DFT results

In0.375Ga0.625As0.9375Sb0.0625/AlAsSb (31.25% Sb) on a (110) In0.375Al0.625As substrate
functional: HSE06+SOC
barrier height for electrons going from the first layer to the second layer: 0.700 eV
barrier height for holes going from the first layer to the second layer: 0.256 eV
computed bandgap of the first layer: 0.647 eV
computed bandgap of the second layer: 1.60 eV